DFT results

Formula, Symmetry, Case, Theory, Remark, Result
zirconium niobium nitride ZrNb2N2, P63/mmc, (10-11) face, r²SCAN, -, surface formation energy 2.3 J m-2
intermetallic VWCr2, Fm-3m, -, r²SCAN, -, crystal density 10.68 g/cm³; E_hull (compound itself excluded from the hull) 91 meV/atom; cohesive energy 4.85 eV atom⁻¹; DOS(EF) 0.51 per eV per atom
titanium cobalt zinc carbide Ti5Co2ZnC5, P4/mmm, -, PBEsol, the magnetic order is undecided, largest atomic magnetic moment 0.93 μ_B; magnetization 0.17 T; magnitude of the spin polarisation of the Fermi-level density of states 46 %; energy advantage of parallel spin alignment over the best alternative arrangement 0.0 meV per magnetic atom
copper vanadium oxide Cu7V2O6, P-3, -, r²SCAN+U, the magnetic order is undecided, net magnetization 0.1 μB/atom